DFT results

| Formula | Symmetry | Functional | Result | measured |
|---|---|---|---|---|
| Cs$_{2}$Pt$_{3}$Te$_{2}$Se$_{2}$ | R3m | GGA-PBE | net magnetic moment μ 0.00 μB/atom | - |
| Mn$_{2}$TiS$_{6}$ | P$\bar{3}$m1 | r2SCAN+rVV10 | electron DOS mass 2.76 mₑ; minimum directional electron effective mass 0.51 mₑ; heaviest principal electron mass 47.43 mₑ; energy separation to the next conduction band at the CBM 0.35 eV; hole density-of-states effective mass 2.10 mₑ; lowest hole effective mass in any crystal direction 0.43 mₑ | - |
| PdGaGe | F$\bar{4}$3m | r2SCAN+rVV10 | volumetric mass density 7.92 g/cm³; E$_{compound}$ − E$_{competing}$ phases 124 meV per atom; cohesion energy 4.16 eV/atom; Fermi-level density of states 0.28 per eV per atom | - |
| dilithium telluride (Li$_{2}$Te) | F$\bar{4}$3m | HSE | E$_{form}$ -1.02 eV/atom | Li2Te (Fm-3m): formation enthalpy = -85 kcal/mol (298 K) |
| Na$_{2}$F | R$\bar{3}$m | r2SCAN+rVV10 | volumetric mass density 1.89 g/cm³; cohesion energy 2.92 eV/atom; Fermi-level density of states 0.139 per eV per atom | - |
| Li2CeI2Cl4 | C2/m | r2SCAN+rVV10 | volumetric mass density 3.47 g/cm³; E$_{compound}$ − E$_{competing}$ phases 107 meV per atom; cohesion energy 3.65 eV/atom | - |
| SrNiSb | P$\bar{6}$m2 | isotropic Eliashberg theory in PBEsol | superconducting T$_{c}$ within the isotropic approximation to Eliashberg theory 0.0 K | - |
| zinc-blende lithium fluoride | - | HSE | theoretical bandgap 10.17 eV | LiF (Fm-3m): band gap = 13.6 eV (direct) |